Computed values

Y2Sn [P-62m] / DFT (r2SCAN) / states at Fermi level with spin-orbit coupling: 0.35 per eV per atom
orthorhombic Sr₃Au₂Zn₃ [Cmcm] / DFT (r2SCAN) / states at Fermi level with spin-orbit coupling: 0.60 per eV per atom